Calculated properties

monoclinic hafnium(IV) oxide [P21/c], defect pair of Si substituting for Hf and N at an interstitial site (Si_Hf–N_i), charge 0, spin 1/2, about C1 symmetry, nucleus: O with 1 Si at 1.68 Å and 2 Hf at 2.14 to 2.20 Å, 2.68 Å from the atom with the most spin
functional: HSE
remark: this charge is never the stable one
isotropic hyperfine parameter a for ¹⁷O: -4.25 MHz
electron–nuclear dipolar coupling constant T for ¹⁷O (A∥ = A_iso + 2T): -2.33 MHz
electric quadrupole interaction constant eQV_zz/h of O-17: -3.73 MHz
asymmetry of the EFG tensor: 0.70
spin density integrated over the atom's Voronoi cell: 0.012 electrons
atomic s spin population ρ_s (PAW sphere): 0.001 electrons

dissociative electron attachment to gas-phase NiCl2 yielding Cl⁻ and NiCl
functional: CCSD(T)//ωB97X-D3(BJ)
remark: not checked against measurements
thermochemical threshold at 0 K: 0.40 eV

gaseous RhH⁺, doublet, cation of: rhodium monohydride
functional: ωB97X-D3(BJ)
distance between Rh and H: 1.485 Å

aqueous-phase scission of the germanium–oxygen bond in GeCl(OH)2-OGeH3 (a molecular model for GeO2) by the HF2⁻ ion, 1 M etchant, 3 more waters treated explicitly, associative channel
functional: B3LYP-D4/C-PCM
remark: this method missed its lab check
rise in G at 25 °C evaluated between the same two points as the ωB97M-V barrier: 28.3 kJ/mol

beta-carborundum, Ru substituting for Si (Ru_Si), charge state q = 0
functional: PBEsol (partly with r2SCAN force constants) + T-matrix
remark: not checked against measurements; from a small supercell, whose images affect the defect strongly
resonance frequency for phonon scattering: 4.1 THz

gas-phase dissociation TiCl(NMe2) → Ti(NMe2) + Cl
functional: r2SCAN-D4//ωB97X-D3(BJ)
remark: not checked against measurements; a ground state's spin is unsure
bond dissociation energy at 0 K: 5.18 eV

Sn_Co defect 3.8 Å beneath the Co/Si-terminated (110) surface of CoSi2
functional: rev-vdW-DF2
height of Sn relative to the top atomic plane of the clean surface: -3.49 Å
Sn displacement from the ideal lattice site: 0.30 Å
minimum Sn–Si interatomic distance: 2.65 Å
atoms-in-molecules (AIM) charge of tin: -0.07 e
maximum host-atom displacement Δr_max: 0.64 Å

the gas-phase dissociative ionization e⁻ + CF3CH2OH → CF3⁺ + CH2OH + 2 e⁻, parent molecule: 2,2,2-trifluoroethanol
functional: r2SCAN-D4//ωB97X-D3(BJ)
thermochemical threshold at 0 K: 12.84 eV

H-elimination step SiHN(C(CH3)(NCH3))(CH3)(ad) → SiN(C(CH3)(NCH3))(CH3)(ad) + H(ad) on Ir(111)
functional: optB88-vdW//rev-vdW-DF2
remark: the same calculation in rev-vdW-DF2 missed its lab check
barrier height from the adsorbed reactant to the transition state: 0.87 eV

free pair of neutral silver and osmium atoms, lowest electronic state found, interaction energy divided by the bare nuclear Coulomb repulsion
functional: scalar-relativistic r2SCAN
remark: not checked against measurements; lacks spin-orbit coupling, which matters here
screening function of the repulsive pair potential at 1.1 Å: 0.00346
screening function of the repulsive pair potential at 1.2 Å: 0.00239
screening function of the repulsive pair potential at 1.3 Å: 0.00166
screening function of the repulsive pair potential at 1.4 Å: 0.00114
screening function of the repulsive pair potential at 1.5 Å: 0.000784
screening function of the repulsive pair potential at 1.6 Å: 0.000536

the gas-phase dissociation ZrFCl3 → ZrCl3 + F
functional: CCSD(T)//ωB97X-D3(BJ)
remark: not checked against measurements
bond dissociation energy at 0 K: 6.52 eV

unsupported (0001) slab of corundum-type α-Al2O3 (space group R-3c) containing 4 cation layers, indexed with a = 4.8 Å, b = 4.8 Å, c = 13.0 Å, no adsorbates
functional: HSE06 on r2SCAN+rVV10 geometries
remark: not checked against measurements; the k-mesh can miss a band edge
ionization energy averaged over both surfaces: 7.39 eV
electron affinity averaged over both surfaces: 1.21 eV
computed energy gap (counting any surface states): 6.18 eV

Zr-doped wurtzite Al0.75Sc0.25N with Zr on 18.8% of cation sites and charge-compensating vacancies on 6.25% of cation sites, zero stress, single Al24Sc12Zr9N48 SQS, monodomain state
functional: GGA-PBEsol
remark: not checked against measurements
C11: 254 GPa
C12: 161 GPa
C13: 131 GPa
C33: 154 GPa
C44: 112 GPa

CH3CN* + O* → CH2CN* + OH* on Co(0001)
functional: rev-vdW-DF2
C-H bond length in the transition state (breaking bond): 1.53 Å
H-O bond length in the transition state (forming bond): 1.15 Å
abs(ν_imag) at the TS, rigid slab: 1070 cm-1
q_ads(TS), net Bader charge: -1.45 e
ZPE correction to the forward barrier: -0.16 eV

β1-trinickel silicide
functional: PBEsol + Boltzmann transport with electron-phonon scattering
remark: the same calculation in r2SCAN missed its lab check
phonon-limited electrical resistivity at 295 K: 34.7 μΩ·cm
carrier mean free path of the electrons at 295 K, as the ρλ product over the electron-phonon resistivity: 7.56 nm

missing O atom near the SiO2-on-Si3N4 interface, interface 1, depth 0.2 Å into a-Si3N4, 2 silicon neighbors
functional: TASK
remark: one site in one model; the defect moves or rebonds away from this site; not converged with the cell's size; the same calculation in HSE06 missed its lab check
effective Hubbard correlation energy U of the defect at charge +1: -0.97 eV

zinc-blende gallium monoarsenide, Sb substituting for As (Sb_As), charge state q = 0
functional: r²SCAN
Sb–Ga interatomic distance (4 closest Ga neighbours): 2.59 Å
k_stretch(Sb–Ga) for the 4 nearest Ga atoms: 6.5 eV/Å²

monoclinic HfO2(001) between Ti3AlC(001) electrodes, Al atom (bonded to 1 O at 1.83 Å and 8 Ti at 2.67 to 3.16 Å; bonded to the added O; 4.1 Å into the electrode from the electrode's outer plane) at interstitial O (4.1 Å into the electrode from the electrode's outer plane) in a stack
functional: r2SCAN ΔSCF
remark: atoms' shifts narrowly missed their lab check; one small model of the interface; the stack's own moments are left out
Al 2p binding energy relative to the Fermi level, calibrated to one measured line: 72.55 eV

h-BN on monolayer WSe2, W atom (bonded to 6 Se at 2.52 Å; 3.2 Å into the monolayer WSe2 from the interface) in a stack
functional: PBEsol ΔSCF on HSE06+D3(BJ) geometries
remark: atoms' shifts narrowly missed their lab check; one small model of the interface
core-level W 4f binding-energy shift (relative to the mean line inside the monolayer WSe2): 0.00 eV
initial-state part of the W 4f shift (relative to the mean line inside the monolayer WSe2): 0.00 eV
final-state (screening) part of the W 4f shift (relative to the mean line inside the monolayer WSe2): 0.00 eV

zinc- and vanadium-codoped wurtzite AlN, with 4.17% and 2.08% of cation sites occupied, respectively, fully relaxed Al45Zn2VN48 supercell, one special quasi-random structure
functional: HSE
remark: the same calculation in r2SCAN+rVV10 missed its lab check
ε∞ (E ⊥ c): 4.31
ε_zz^∞ (z ∥ c): 4.53

the gas-phase dissociative ionization e⁻ + B(SiMe3)Cl2 → B(SiMe3)Cl + Cl⁺ + 2 e⁻
functional: CCSD(T)//ωB97X-D3(BJ)
remark: not checked against measurements
thermochemical threshold at 0 K: 17.97 eV

dissociation of NiOI⁻ into NiO⁻ and I in the gas phase
functional: ωB97M-V//ωB97X-D3(BJ)
remark: not checked against measurements; a ground state's spin is unsure
dissociation energy at 0 K: 4.31 eV

InGaZnO4 (indium gallium zinc oxide) [P2/m], Fe substituting for Ga (Fe_Ga), cation-ordered structure, total magnetic moment 4 μB for q = +1 and 5 μB for q = 0
functional: r²SCAN
remark: from an extrapolated curve; such barriers missed their lab check, and real ones can be far lower
Marcus barrier height for electron trapping at the defect with charge +1: 0.07 eV
height of the crossing point above the initial-state minimum in the configuration coordinate diagram, hole capture at q = 0: 0.06 eV
Marcus barrier for valence-band hole capture by the 0 charge state: 0.07 eV

one N atom replacing one O atom in amorphous In-Ga oxide (In:Ga atomic ratio 1:2), on a fourfold O site with Ga (1.89, 2.10 Å) and In (2.21, 2.24 Å) neighbors in the pristine host, Fermi energy at the conduction band edge, with respect to ½N2 and ½O2
functional: HSE06 (relaxed in HSE06)
remark: a learned potential made the glass; not checked against measurements, and a related check on crystals missed; one site in one model
E_f (q = +1): 5.15 eV
E_f (q = 0): 4.56 eV
E_f (q = -1): 3.43 eV

Si–O bond-breaking reaction in the etching of SiO2 by aqueous OH⁻ with N(CH3)4⁺, modeled by the SiF3-OSiH3 cluster, explicit solvation by 3 extra waters, 1 molar etchant in preassociated form, associative channel
functional: ωB97M-V/C-PCM//B3LYP-D4
remark: this method missed its lab check
Gibbs free energy barrier at 25 °C (largest rise from the reactants or any preceding minimum): 71.3 kJ/mol
lg(k/s⁻¹) per bond from Eyring theory at 25 °C and c(preassociated etchant) = 1 mol/L: 0.3

NO_ads → N_ads + O_ads on the (111) surface of molybdenum
functional: harmonic transition-state theory on rev-vdW-DF2
remark: this method missed its lab check on barriers
log10 of the forward rate constant in s⁻¹ at 200 °C: 12.0
log10 of the forward rate constant in s⁻¹ at 300 °C: 12.2
log10 of the forward rate constant in s⁻¹ at 400 °C: 12.3
log10 of the backward rate constant in site⁻¹ s⁻¹ at 300 °C and unit coverages: -11.8

MeOH adsorbed on a free monolayer of h-BN, coverage 0.74 per nm², intact
functional: HSE06-D3//r2SCAN+rVV10
remark: not checked against measurements
adsorption energy E_ads (negative = exothermic): -0.21 eV

Al-terminated θ-CuAl2(110) / about 5 Å of melt-quenched TiN / Al-terminated θ-CuAl2(110) junction, average of 3 small cells, bottom to top, close-packed directions parallel
functional: r2SCAN + Landauer transport
remark: this method missed its lab check on sharp joins of pure metals; a learned potential made the glass; the film has reacted with the leads; may not be converged
Sharvin-corrected specific resistance: 3.71 fΩ m²

silicon-doped Hf0.5Zr0.5O2, monoclinic P21/c polymorph, 3.12% cation-site doping, fully relaxed Zr16Hf15SiO64 supercell, one special quasi-random structure
functional: r2SCAN+rVV10
remark: not checked against measurements
relative energy with respect to the ferroelectric Pca2_1 phase: -33.7 meV per formula unit

ion-pair production in the gas phase (e + YCl3(AsH3) → AsH3⁺ + YCl3⁻ + e)
functional: PBE0-D3(BJ)//ωB97X-D3(BJ)
remark: not checked against measurements
thermochemical threshold at 0 K: 8.91 eV

hydrogenated amorphous carbon (a-C:H) with 36% H (modelled as C96H54), one CO2 molecule, at one cell's bottleneck, in a ring of 17 C atoms, centred 1.46 Å from the nearest atom of the undisturbed glass, closest contact O to H 1.98 Å
functional: PBE0-D3(BJ) on r2SCAN+rVV10 geometries
remark: not checked against measurements; the glass is a bond-switching model; for the intact gas, which may also react with the glass
activation energy for permeation, from the gas phase to the top of the easiest path through the glass: 1.90 eV
overall diffusion barrier along the optimal minimum-energy path (MEP) through the glass, referenced to the lowest-energy site: 2.06 eV

otherwise H-terminated Si(001)-(2×1) with a top layer of Ge, reaction SiHCl* → Si* + HCl(g) (elimination from an adsorbed fragment; the group's Cl leaves with one of its own H atoms) bridging neighbouring atoms of two dimers in one row (Ge and Ge), surface cell area 2.36 nm²
functional: HSE06-D3(BJ)//r2SCAN+rVV10 with a ωB97M-V cluster correction
remark: not checked against measurements
E_act: 2.88 eV
backward barrier from the adsorbed products: 0.91 eV